Simulation summary

- half-Heusler ZrPdGe (F-43m): MACE-MPA-0+D3(BJ) (machine-learned potential) Voigt–Reuss–Hill shear modulus 42.36 GPa, Young's modulus E in the Hill approximation 116.1 GPa, C11 184.4 GPa, C12 130.6 GPa, C44 57.45 GPa, isotropic Poisson ratio (VRH) 0.370
- BaAgZn2 (R3m): PET-OMAD-S (machine-learned potential) Voigt–Reuss–Hill shear modulus 14.62 GPa, Young's modulus E in the Hill approximation 39.27 GPa, C11 83.61 GPa, C12 40.37 GPa, C13 20.00 GPa, C33 59.36 GPa